compound  space group  system  functional  remark  highest spin magnetic moment among all atomic sites [Bohr magnetons]
rhombohedral sodium bismuth tantalum oxide NaBi2TaO6  R3, rhombohedral  W_{Ta} center, 1 of 4 replaced  r²SCAN+D3(BJ)  doubtful: differences from other cells or methods may come from unequal k-meshes, smearings or other settings  0.437
tetragonal Bi2O2Se  I4/mmm, tetragonal  Si_{Se} center, 1 of 5 replaced  r2SCAN  doubtful: two programs disagree under PBEsol  0.936
monoclinic iron niobium oxide FeNb2O6(010) slab  C2/m, monoclinic  film thickness 7.5 Å  HSEsol  -  3.556
triclinic Sc12Al4PO23  P1, triclinic  -  PBEsol  -  0.409